## Ca2Rh4NiB4 (space group Fmmm), Cu substituting for Rh (site 1 of 2), 1 in 12
DFT-r2SCAN results
cell parameter a: 5.432 Å
unit-cell parameter b: 9.460 Å
lattice constant c: 11.14 Å
average distance from the impurity site to the 4 nearest atoms: 2.197 Å
relative change in mean atomic volume: -0.129 %

## 2H-WS2 (space group P63/mmc), Au substituting for W, 1 in 8
r2SCAN+D3(BJ) results
cell parameter a: 3.222 Å
lattice constant c: 12.33 Å
average distance from the impurity site to the 6 nearest atoms: 2.549 Å
relative change in mean atomic volume: 2.920 %

## SrSnTeO6 (space group #149), Nb substitutional on Sn (Nb_Sn), substitution level 1/6
DFT-r2SCAN results
cell parameter a: 5.332 Å
lattice constant c: 5.349 Å
average distance from the impurity site to the 6 nearest atoms: 2.035 Å
relative change in mean atomic volume: 0.166 %

## La3Au8In3 (space group #12)
DFT-r2SCAN results
cell parameter a: 14.69 Å
unit-cell parameter b: 9.895 Å
lattice constant c: 4.652 Å

## SrGd2O4 (space group #227), Pb substitutional on Sr (Pb_Sr), substitution level 1/4
DFT-PBEsol results
cell parameter a: 9.847 Å
average distance from the impurity site to the 4 nearest atoms: 2.414 Å
relative change in mean atomic volume: 0.258 %

## SnSi3C2Ge2 (space group #156)
DFT-r2SCAN results
cell parameter a: 3.611 Å
lattice constant c: 12.05 Å

## YRu2GeSi, (100)-oriented film, approximately 8 Å thick
DFT-PBEsol results
cell parameter a: 4.166 Å
unit-cell parameter b: 9.656 Å
average distance from each atom to its closest neighbor: 2.490 Å
thickness t measured between outermost atomic centres: 6.457 Å

## Sc6SbAs3S2 (space group #2), W substitutional on Sc (W_Sc) (next to 3 As, 2 S and 1 Sb), substitution level 1/18
DFT-r2SCAN results
cell parameter a: 3.885 Å
unit-cell parameter b: 7.781 Å
lattice constant c: 8.568 Å
relative change in mean atomic volume: 0.055 %